{"formula": "Ti2Hg4N", "sg": "P-3m1", "xc": "r2SCAN", "magnetic moment per atom [μ_B/atom]": 0.00}
{"formula": "Ag2CuAsO4", "sg": "P1", "xc": "HSE06", "computed direct band gap [eV]": 1.67, "computed band gap including spin-orbit coupling [eV]": 1.05}
{"formula": "LaMn3Ti4O12", "sg": "Im-3", "xc": "r2SCAN+U", "incompressibility [GPa]": 208}
{"formula": "enargite-type copper thiophosphate", "xc": "r2SCAN", "r2SCAN electronic dielectric constant": 8.64}